- Cu(111) (clean surface), reaction [C12H28NSi]* + HfCp(NMe2)3 → NMe2* + [C12H28NSi]Hf(C5H5)(NMe2)2* (HfCp(NMe2)3 = (cyclopentadienyl)tris(dimethylamido)hafnium) at a full inhibitor layer of (dimethylamino)dimethyl(octyl)silane (bound by SiMe2(nOct)(NMe2) → SiC12H28N* + ½ H2; 1.3 per nm²), 1.48 nm² cell, gas at 10 Pa: transition-state theory on r²SCAN+rVV10 (remark: not checked against measurements; with estimated vibrations) log10 of the prefactor of the reaction from the adsorbed state in s⁻¹ (250 °C) 12.7, log10 of the rate constant of the reaction from the adsorbed state in s⁻¹ (250 °C) -10.6